amorphous indium gallium zinc oxide with an atomic ratio of In:Ga:Zn = 2:1:1, O atom (bonded to 3 In; 2.67 Å from the defect) at interstitial H (charge -1; as a hydroxyl; nearest metals Ga at 2.4 Å, In at 2.7 Å, In at 2.7 Å, In at 2.8 Å and In at 2.8 Å) | DFT (r2SCAN) (remark: such values missed their lab check; a learned potential made the glass; metals trap two of the electrons, and in HSE06 such forms are almost never as stable as charge +1) | quadrupole coupling C_Q of ¹⁷O 4.59 MHz | field-gradient asymmetry η 0.61
wurtzite AlN alloyed with Y at 8.33% of the cation sites, (0001) epitaxial film, -2% biaxial strain, alloy modeled by one Al44Y4N48 SQS | HSE06 on r2SCAN+rVV10 geometries (remark: this method missed its lab check) | computed band gap (counting any defect levels) 5.1 eV
clean molybdenum (110) surface, ordered monolayer of the thiol C12H10S (R-SH → RS* + ½ H2, R = biphenyl-4-yl), 2-molecule cell, 4.09 molecules/nm² | optB88-vdW on rev-vdW-DF2 geometries (remark: not checked against measurements; noisy by about 0.05 eV) | work function of the uncoated surface 4.85 eV
gas-phase dissociation GaMe2(CF3) → GaMe2 + CF3 | PBE0-D3(BJ)//ωB97X-D3(BJ) (remark: not checked against measurements) | bond dissociation energy at 0 K 3.11 eV
diamond cubic Si (Fd-3m), interstitial Mo, charge +1, spin 1/2, about C3v symmetry, nucleus: Si with 4 Si at 2.34 to 2.35 Å, 4.83 Å from the atom with the most spin | DD-PBE0 on HSE06 geometries (remark: sensitive to the k-mesh; rough, as it's sensitive to the k-mesh; the isotropic part lacks core polarization) | isotropic ²⁹Si hyperfine coupling a -28.8 MHz | axial ²⁹Si hyperfine coupling b (A∥ = a + 2b) -7.40 MHz
OH-covered m-ZrO2(-111) with 4.5 nm⁻² bridge-bonded OH, after one-for-one F-for-OH exchange of 3.0 OH nm⁻², cell area 1.33 nm² | r2SCAN+rVV10 | shift of the vacuum level from the unmodified surface (against the potential deep in the slab) 0.40 eV
AlMe3 adsorbed on fluorinated bixbyite Y2O3(111), with 3.1 bridging F per nm², undissociated, 0.52 molecules/nm² | HSE06-D3//r2SCAN+rVV10 (remark: not checked against measurements) | adsorption energy (against half a free Al2Me6 molecule) -2.18 eV
amorphous indium gallium zinc oxide with an atomic ratio of In:Ga:Zn = 1:1:4, O atom (bonded to 2 In and 2 Zn at 1.94 to 2.63 Å), quenched, defect-free, sample ID 2 | r2SCAN with semicore states (remark: such values missed their lab check; a learned potential made the glass) | quadrupole coupling C_Q of ¹⁷O 3.75 MHz
clean β-Si3N4(0001) surface, N atom (bonded to 2 C and Si, and to Si of the surface) of intact adsorbed SiMe3(NMe2), areal coverage of 0.67 per square nanometer | HSE06 ΔSCF on r2SCAN+rVV10 geometries (remark: its lab check passed, but had no case like this; the surface is metastable, as it has a lower form; at best metastable, as a reacted form is lower) | core-level N 1s binding energy (from the vacuum level of the adsorbate-free surface, calibrated to one measured line) 405.82 eV | core-level N 1s binding-energy shift (relative to the substrate's own line) 3.17 eV
dissociation of adsorbed N2H4 into adsorbed NH2NH and H on Ru(0001) at an EtCp precoverage of 1.9 nm⁻², A = 1.59 nm² | rev-vdW-DF2 (remark: this method missed its lab check on clean surfaces' barriers; any barrier to entering the layer is left out) | energy of the transition state relative to the gas-phase reactant -0.31 eV
second transition state in the aqueous cleavage of the Ge-F bond of Ge(OH)3-F by acid hydrolysis with H3O⁺, 3 further explicit waters, etchant at 1 mol/L, associative path; at this point: Ge-F breaks and 2 H transfers | ωB97M-V/SMD//B3LYP-D4 | Ge-F Wiberg bond order (bond to the leaving group) 0.20 | intrinsic atomic orbital charge on the central Ge 1.78 e | intrinsic atomic orbital charge on the leaving F -0.57 e
SiOC(CH3)(CHC(CH3)(O)) surface species on Co/Si-terminated CoSi(100) | RPBE//rev-vdW-DF2 (remark: the same calculation in rev-vdW-DF2 missed its lab check; some starts fell apart, so it may be short-lived) | formation energy (against CH4(g), H2O(g), SiH4(g) and H2(g)) 5.85 eV